## Mg2O6SbSc (#146)
G0W0 from r²SCAN, before the exciton results
calculated band gap by G0W0, before the exciton: 6.64 eV

## GeO4Sn (#113)
G0W0 from r²SCAN, before the exciton results
calculated band gap by G0W0, before the exciton: 3.55 eV

## cubic F6K2NaY
G0W0 from r²SCAN, before the exciton results
calculated band gap by G0W0, before the exciton: 11.00 eV

## GeInSe3 (#162)
G0W0 from r²SCAN, before the exciton results
calculated band gap by G0W0, before the exciton: 1.59 eV

## GaMg2N4Sb (#31)
G0W0 from r²SCAN, before the exciton results
calculated band gap by G0W0, before the exciton: 3.01 eV

## CaTi2SnO6 (Amm2)
G0W0 from r²SCAN, before the exciton results
calculated band gap by G0W0, before the exciton: 3.57 eV

## HfZrO4 (P21)
G0W0 from r²SCAN, before the exciton results
calculated band gap by G0W0, before the exciton: 6.12 eV

## C2Cd3F5LaN4 (#8)
G0W0 from r²SCAN, before the exciton results
calculated band gap by G0W0, before the exciton: 4.32 eV

## CaGeMgO4 (#62)
G0W0 from r²SCAN, before the exciton results
calculated band gap by G0W0, before the exciton: 6.78 eV

## LaMoN3 (#161)
G0W0 from r²SCAN, before the exciton results
calculated band gap by G0W0, before the exciton: 1.92 eV

## AgInTe3Zn (#8)
G0W0 from r²SCAN, before the exciton results
calculated band gap by G0W0, before the exciton: 1.03 eV

## C13H9N5Cl2 (P-1)
G0W0 from r²SCAN, before the exciton results
calculated band gap by G0W0, before the exciton: 5.53 eV

## Al2Ba3N4 (#52)
G0W0 from r²SCAN, before the exciton results
calculated band gap by G0W0, before the exciton: 2.80 eV

## BeTe2Zn (#115)
G0W0 from r²SCAN, before the exciton results
calculated band gap by G0W0, before the exciton: 2.99 eV

## Ba3Hf2O7 (I4/mmm)
G0W0 from r²SCAN, before the exciton results
calculated band gap by G0W0, before the exciton: 5.71 eV

## CsSbSnTe3 (#11)
G0W0 from r²SCAN, before the exciton results
calculated band gap by G0W0, before the exciton: 1.33 eV

## B1 calcium polonide
G0W0 from r²SCAN, before the exciton results
calculated band gap by G0W0, before the exciton: 2.92 eV

## F5GaMg (#15)
G0W0 from r²SCAN, before the exciton results
calculated band gap by G0W0, before the exciton: 10.90 eV

## Cs2HfO3 (Cmcm)
G0W0 from r²SCAN, before the exciton results
calculated band gap by G0W0, before the exciton: 6.21 eV

## Ca2Ni3O8 (#12)
G0W0 from r²SCAN, before the exciton results
calculated band gap by G0W0, before the exciton: 2.00 eV

## magnesium aluminum oxide spinel
G0W0 from r²SCAN, before the exciton results
calculated band gap by G0W0, before the exciton: 8.74 eV

## AgTe2Y (#113)
G0W0 from r²SCAN, before the exciton results
calculated band gap by G0W0, before the exciton: 1.70 eV

## inverse spinel magnesium indium oxide (#74)
G0W0 from r²SCAN, before the exciton results
calculated band gap by G0W0, before the exciton: 3.52 eV

## LiBC4N4 (lithium tetracyanoborate) (#215)
G0W0 from r²SCAN, before the exciton results
calculated band gap by G0W0, before the exciton: 10.88 eV

## Ba2SrTe7Th (#44)
G0W0 from r²SCAN, before the exciton results
calculated band gap by G0W0, before the exciton: 1.08 eV

## AlIn3N4 (#8)
G0W0 from r²SCAN, before the exciton results
calculated band gap by G0W0, before the exciton: 1.52 eV

## C22F14 (C2/m)
G0W0 from r²SCAN, before the exciton results
calculated band gap by G0W0, before the exciton: 4.41 eV

## AuGaI4 (#82)
G0W0 from r²SCAN, before the exciton results
calculated band gap by G0W0, before the exciton: 3.19 eV

## CaAl2O4 (monocalcium aluminate) (#20)
G0W0 from r²SCAN, before the exciton results
calculated band gap by G0W0, before the exciton: 6.81 eV

## GeLiSbTe3 (#156)
G0W0 from r²SCAN, before the exciton results
calculated band gap by G0W0, before the exciton: 1.11 eV

## Al11O15N (P1)
G0W0 from r²SCAN, before the exciton results
calculated band gap by G0W0, before the exciton: 7.43 eV

## K4Hf5O12 (P-3m1)
G0W0 from r²SCAN, before the exciton results
calculated band gap by G0W0, before the exciton: 5.39 eV